First-principles data

Task: estimate the HSE06 on r2SCAN geometries result for an In atom (neighbours O at 2.03, 2.10, 2.11 and 2.17 Å; nearest metal Zn at 2.95 Å; 2.18 Å from the defect) at an O vacancy (charge +1; the missing O was bonded to 3 In; nearest metals In at 2.2 Å, In at 2.3 Å, In at 3.0 Å, Zn at 3.2 Å and In at 3.7 Å) in low-density a-InGaZnO4 (ρ = 4.75 g/cm³) (remark: not checked against measurements; a learned potential made the glass; this method's Ga and In couplings were 30 to 70% too small in two measured radicals; the isotropic part lacks core polarization; this form is never the stable one in HSE06).
Answer: ¹¹⁵In Fermi contact hyperfine coupling 1588 MHz, ¹¹⁵In hyperfine coupling tensor principal component (smallest in magnitude) 1553 MHz, principal value of A(¹¹⁵In) with the second-largest magnitude 1554 MHz and A_max(¹¹⁵In) (hyperfine principal value of largest magnitude) 1658 MHz

Task: estimate the r2SCAN ΔSCF on r2SCAN+rVV10 geometries result for a surface F atom (bonded to Si, and to Al of the adsorbate; 0.5 Å below the adsorbate-free surface's top heavy atom) beside intact adsorbed AlMe2Cl on α-cristobalite SiO2(101) at a surface fluorine coverage of 4.9 nm⁻² (coverage 0.61 per nm²) (remark: its lab check passed, but had no case like this).
Answer: binding energy Eb of the fluorine 1s level with respect to the vacuum level of the surface without adsorbates (calibrated to one measured line) 694.20 eV